DFT results

Compound  Case  Theory  Remark  Result
cyclo[CH(O)CH2CH2CHCHCH2CH2CH](ads) + O(ads) → cyclo[CCH(O)CH2CH2CHCHCH2CH2](ads) + OH(ads) on Ir(100)  -  harmonic transition-state theory on rev-vdW-DF2  this method missed its lab check on barriers  log10(k_f/s⁻¹) at 200 °C, per site at unit coverages 6.1; log10(k_f/s⁻¹) at 300 °C, per site at unit coverages 7.3; log10(k_f/s⁻¹) at 400 °C, per site at unit coverages 8.2; log10 of the reverse reaction rate per site in s⁻¹ at unit coverages and 300 °C -1.1
Si-terminated HfSi(210) (axes b < c < a) step Hf(CH3)* + H* → Hf* + CH4*  -  harmonic transition-state theory on optB88-vdW//rev-vdW-DF2  the same calculation in rev-vdW-DF2 missed its lab check on barriers; the saddle is only one stage's, and another may be higher; a lower minimum lies just before the saddle; DFT didn't follow the whole path  log10(k_f/s⁻¹) at 200 °C, per site at unit coverages 4.6; log10(k_f/s⁻¹) at 300 °C, per site at unit coverages 6.2; log10(k_f/s⁻¹) at 400 °C, per site at unit coverages 7.4
elementary step Rh(acac)(CO)2* → Rh(CO)2* + acac* on Rh(211) predosed with Si to 4.5 per nm²  1.78 nm² cell, acac: acetylacetonate  harmonic transition-state theory on optB88-vdW//rev-vdW-DF2  the same calculation in rev-vdW-DF2 missed its lab check on clean surfaces' barriers; the saddle has no imaginary mode on a rigid slab; an earlier saddle may be higher; may be too fast, as any rise to the separated fragments isn't counted  log10 of the forward rate coefficient in s⁻¹ at 200 °C 6.5; log10 of the forward rate coefficient in s⁻¹ at 300 °C 7.5; log10 of the forward rate coefficient in s⁻¹ at 400 °C 8.3; common logarithm of the reaction probability per molecule striking the surface from the gas at 300 °C 0.0
the reaction Mo(PhEt)2* → Mo(cyclo[C(CHCH3)CHCHCHCHCH])(PhEt)* + H* on Mo(321) precovered with 5.4 CO per nm²  1.67 nm² cell, PhEt: ethylbenzene  harmonic transition-state theory on RPBE//rev-vdW-DF2  an adsorbate's ring lies on the surface, and has nearly left its metal; the barrier may be too low, as DFT didn't follow the whole path; may be too fast, as any rise to the separated fragments isn't counted  log10 of the forward rate coefficient in s⁻¹ at 200 °C 0.1; log10 of the forward rate coefficient in s⁻¹ at 300 °C 2.2; log10 of the forward rate coefficient in s⁻¹ at 400 °C 3.6
reaction Cu(P(CH3)3)(Cp)* → Cu(P(CH3)3)* + (Cp)* on Al-terminated θ-CuAl2(001) precovered with 16.4 H per nm²  1.83 nm² cell  harmonic transition-state theory on rev-vdW-DF2  this method missed its lab check on clean surfaces' barriers; the surface itself rearranges; the layer rearranges into a higher form than its reference, and a lower one may exist; the saddle has no imaginary mode on a rigid slab; may include a further rebuilding of the surface; may be too fast, as any rise to the separated fragments isn't counted  log10 of the forward rate coefficient in s⁻¹ at 200 °C 11.7; log10 of the forward rate coefficient in s⁻¹ at 300 °C 12.2; log10 of the forward rate coefficient in s⁻¹ at 400 °C 12.6
the reaction SiH3Cl* → SiH3* + Cl* on Si-terminated CoSi2(111) precovered with 5.4 Co per nm²  1.12 nm² cell  harmonic transition-state theory on rev-vdW-DF2  this method missed its lab check on clean surfaces' barriers; an adsorbed state may be short-lived; it may split as it lands; the barrier may be too low, as DFT didn't follow the whole path  log10 of the forward rate coefficient in s⁻¹ at 200 °C 6.2; log10 of the forward rate coefficient in s⁻¹ at 300 °C 7.3; log10 of the forward rate coefficient in s⁻¹ at 400 °C 8.1
reaction Si2H6* → SiH3SiH2* + H* on Si-terminated MnP-type RhSi(011) (axes b < a < c) precovered with 4.4 PF3 per nm²  1.58 nm² cell  harmonic transition-state theory on optB88-vdW//rev-vdW-DF2  the same calculation in rev-vdW-DF2 missed its lab check on clean surfaces' barriers; an adsorbed state may be short-lived  log10 of the forward rate coefficient in s⁻¹ at 200 °C 8.7; log10 of the forward rate coefficient in s⁻¹ at 300 °C 9.1; log10 of the forward rate coefficient in s⁻¹ at 400 °C 9.4; log10 of the reverse reaction rate per site in s⁻¹ at unit coverages and 300 °C 9.2
the reaction NH3* + Cl* → NH2* + HCl* on Si-terminated Mo5Si3(110)  -  harmonic transition-state theory on optB88-vdW//rev-vdW-DF2  the same calculation in rev-vdW-DF2 missed its lab check on barriers  log10(k_f/s⁻¹) at 200 °C, per site at unit coverages -2.5; log10(k_f/s⁻¹) at 300 °C, per site at unit coverages 0.2; log10(k_f/s⁻¹) at 400 °C, per site at unit coverages 2.0; log10 of the reverse reaction rate per site in s⁻¹ at unit coverages and 300 °C 7.5